First-principles data

Ge3Si3N8 (P-6)
functional: DFT (PBEsol)
remark: doubtful: it includes the strain energy of another functional's geometry
formation energy: -0.65 eV/atom

Ni3PtFe4 (C2/m)
functional: PET-OMat-S (machine-learned potential)
formation energy: -0.11 eV/atom

Ru2PbBaO6 (P4/nbm)
functional: DFT (PBEsol)
formation energy: -1.41 eV/atom

TaLi2SbO6 (R-3)
functional: DFT (PBE)
formation energy: -2.19 eV/atom